[HSE06 (relaxed in HSE06)] hydrogen–vacancy complex (one H in V_O) in amorphous InGaZnO4 quenched at a rate of 3 K ps⁻¹, mean over sites (remark: a learned potential made the glass; not checked against measurements): reaction energy per H of filling the vacancy from H2 gas (negative if favourable) (charge 0 when empty and +1 when filled, Fermi level at the conduction band minimum) = -0.31 eV, reaction energy per H of filling the vacancy from H2 gas (negative if favourable) (charge +2 when empty and +1 when filled, Fermi level at the conduction band minimum) = -0.70 eV